[ωB97X-D3(BJ)] the gas-phase silylation TaCl5 + SiH4 → Ta(SiH3)Cl4 + HCl: reaction entropy ΔS_r (298 K, 1 bar) = 18.9 J/(mol K), zero-point vibrational energy contribution to the heat of reaction = -2.3 kJ mol⁻¹
[ωB97X-D3(BJ)] the gas-phase ligand exchange Ga(C2H5)3 + AlCl3 → Ga(C2H5)2Cl + Al(C2H5)Cl2: reaction entropy ΔS_r (298 K, 1 bar) = 17.1 J/(mol K), zero-point vibrational energy contribution to the heat of reaction = 1.9 kJ mol⁻¹
[ωB97X-D3(BJ)] gas-phase abstraction Ni(tmeda)Cl2 + CH3 → Ni(CH3N(CH2)CH2CH2N(CH3)CH3)Cl2 + CH4, tmeda: tetramethylethylenediamine (remark: spin-contaminated): reaction entropy ΔS_r (298 K, 1 bar) = -8.7 J/(mol K), zero-point vibrational energy contribution to the heat of reaction = 6.8 kJ mol⁻¹
[ωB97X-D3(BJ)] the gas-phase ligand exchange MoI4 + AlH3 → MoHI3 + AlH2I: reaction entropy ΔS_r (298 K, 1 bar) = 39.0 J/(mol K), zero-point vibrational energy contribution to the heat of reaction = 3.4 kJ mol⁻¹
[ωB97X-D3(BJ)] the gas-phase insertion InCl3 + SiCl2 → In(SiCl3)Cl2: reaction entropy ΔS_r (298 K, 1 bar) = -160.8 J/(mol K), zero-point vibrational energy contribution to the heat of reaction = 6.1 kJ mol⁻¹
[ωB97X-D3(BJ)] the gas-phase ligand exchange TiBr4 + BH3 → TiHBr3 + BH2Br: reaction entropy ΔS_r (298 K, 1 bar) = 35.3 J/(mol K), zero-point vibrational energy contribution to the heat of reaction = -0.5 kJ mol⁻¹
[ωB97X-D3(BJ)] gas-phase protolysis Al(CH3CH(CH3)O)(CH3)2 + HCl → Al(CH3CH(CH3)O)(CH3)Cl + CH4: reaction entropy ΔS_r (298 K, 1 bar) = -29.3 J/(mol K), zero-point vibrational energy contribution to the heat of reaction = 12.2 kJ mol⁻¹
[ωB97X-D3(BJ)] oxidative addition reaction Co(CO)2(NO) + H2O → CoH(OH)(CO)2(NO) in the gas phase (remark: spin-contaminated): reaction entropy ΔS_r (298 K, 1 bar) = -141.1 J/(mol K), zero-point vibrational energy contribution to the heat of reaction = 1.1 kJ mol⁻¹
[ωB97X-D3(BJ)] gas-phase reaction Si(CH3)3(OCH3) + cyclo[OSiH2OSiH2] → Si(CH3)3(OSiH2OSiH2OCH3), second reactant: a molecular model of a siloxane ring of two Si; surface modeled: silica: reaction entropy ΔS_r (298 K, 1 bar) = -145.1 J/(mol K), zero-point vibrational energy contribution to the heat of reaction = 5.5 kJ mol⁻¹
[ωB97X-D3(BJ)] NbBr5 + SiH4 → Nb(SiH3)Br4 + HBr (silylation, gas phase): reaction entropy ΔS_r (298 K, 1 bar) = 14.0 J/(mol K), zero-point vibrational energy contribution to the heat of reaction = -1.7 kJ mol⁻¹
[ωB97X-D3(BJ)] gas-phase reaction Ru(cyclo[CHCHCHCHN])(EtCp) + Si(OH)4 → Ru(OSi(OH)3)(EtCp) + cyclo[CHCHCHCHNH], second reactant: a molecular model of a silanol, in a model with no Si-H; surface modeled: silica (remark: the new group bends back onto the metal, which a surface may not allow): reaction entropy ΔS_r (298 K, 1 bar) = 7.9 J/(mol K), zero-point vibrational energy contribution to the heat of reaction = 1.8 kJ mol⁻¹
[ωB97X-D3(BJ)] gas-phase reaction SiCl(CH3)3 + SiH3NHSiH3 → Si(CH3)3(N(SiH3)2) + HCl, second reactant: a molecular model of an imide bridge; surface modeled: silicon nitride: reaction entropy ΔS_r (298 K, 1 bar) = -35.4 J/(mol K), zero-point vibrational energy contribution to the heat of reaction = -8.1 kJ mol⁻¹
[ωB97X-D3(BJ)] ligand-exchange pathway from MoO2Br2 + SiH(CH3)3 to MoH(O)2Br + SiBr(CH3)3 in the gas phase: reaction entropy ΔS_r (298 K, 1 bar) = 9.0 J/(mol K), zero-point vibrational energy contribution to the heat of reaction = -1.9 kJ mol⁻¹
[ωB97X-D3(BJ)] the gas-phase oxidative addition Ru(dmbd)(CO)2 + HCl → RuH(dmbd)Cl(CO)2, dmbd: 2,3-dimethylbutadiene (remark: a species has a lower, rearranged form; the path may end in a higher isomer of the product): reaction entropy ΔS_r (298 K, 1 bar) = -156.2 J/(mol K), zero-point vibrational energy contribution to the heat of reaction = 10.1 kJ mol⁻¹
[ωB97X-D3(BJ)] the gas-phase reaction Si(CH3)3(OCH3) + Si(CH3)(OSiH3)3 → Si(CH3)4 + Si(OCH3)(OSiH3)3, second reactant: a molecular model of a methyl; surface modeled: a low-k organosilicate: reaction entropy ΔS_r (298 K, 1 bar) = -3.1 J/(mol K), zero-point vibrational energy contribution to the heat of reaction = -0.5 kJ mol⁻¹
[ωB97X-D3(BJ)] the gas-phase protolysis Rh(CH2CHCH2)3 + HI → Rh(CH2CHCH2)2I + CH3CHCH2: reaction entropy ΔS_r (298 K, 1 bar) = 46.8 J/(mol K), zero-point vibrational energy contribution to the heat of reaction = 10.1 kJ mol⁻¹
[ωB97X-D3(BJ)] gas-phase oxidative addition Rh(acac)(CO) + N2H4 → Rh(acac)(NH2)2(CO), acac: acetylacetonate: reaction entropy ΔS_r (298 K, 1 bar) = -160.9 J/(mol K), zero-point vibrational energy contribution to the heat of reaction = -1.8 kJ mol⁻¹
[ωB97X-D3(BJ)] ligand-exchange pathway from B(CH3)3 + AlH3 to BH(CH3)2 + AlH2(CH3) in the gas phase: reaction entropy ΔS_r (298 K, 1 bar) = 33.2 J/(mol K), zero-point vibrational energy contribution to the heat of reaction = 2.9 kJ mol⁻¹
[ωB97X-D3(BJ) (ωB97X-V for some structures)] the gas-phase oxidative addition MoCp(CO)(NO) + H2 → MoH2Cp(CO)(NO) (remark: a species has a lower, rearranged form; a species is a high-lying quintet, not what would really form): reaction entropy ΔS_r (298 K, 1 bar) = -86.2 J/(mol K), zero-point vibrational energy contribution to the heat of reaction = 4.4 kJ mol⁻¹
[ωB97X-D3(BJ)] abstraction reaction SiH2Cl2 + SiH3 → SiH2Cl + SiH3Cl in the gas phase: reaction entropy ΔS_r (298 K, 1 bar) = 9.1 J/(mol K), zero-point vibrational energy contribution to the heat of reaction = 2.8 kJ mol⁻¹
[ωB97X-D3(BJ)] the gas-phase ligand exchange Al(CH3)2Cl + Zn(C2H5)2 → Al(C2H5)(CH3)2 + Zn(C2H5)Cl: reaction entropy ΔS_r (298 K, 1 bar) = -0.2 J/(mol K), zero-point vibrational energy contribution to the heat of reaction = -0.6 kJ mol⁻¹
[ωB97X-D3(BJ)] the gas-phase ligand exchange In(CH3)3 + Al(CH3)2Cl → In(CH3)2Cl + Al(CH3)3: reaction entropy ΔS_r (298 K, 1 bar) = -12.5 J/(mol K), zero-point vibrational energy contribution to the heat of reaction = 0.4 kJ mol⁻¹
[ωB97X-D3(BJ)] gas-phase reaction MoCl5 + cyclo[NHSiH2NHSiH2] → Mo(NHSiH2NHSiH2Cl)Cl4, second reactant: a molecular model of a silazane ring of two Si; surface modeled: silicon nitride (remark: a structure keeps a stray imaginary mode): reaction entropy ΔS_r (298 K, 1 bar) = -161.5 J/(mol K), zero-point vibrational energy contribution to the heat of reaction = 7.0 kJ mol⁻¹
[ωB97X-D3(BJ)] the gas-phase reaction Ru(chd)(CO)2 + Si(NH2)(OSiH3)3 → RuH(NHSi(OSiH3)3)(chd)(CO)2, second reactant: a molecular model of an amino group on oxide; surface modeled: silicon oxynitride; chd: 1,3-cyclohexadiene (remark: the pair has a much lower bound form, so the molecule may stay on the site instead; a species has a lower, rearranged form; the path may end in a higher isomer of the product): reaction entropy ΔS_r (298 K, 1 bar) = -220.6 J/(mol K), zero-point vibrational energy contribution to the heat of reaction = -0.3 kJ mol⁻¹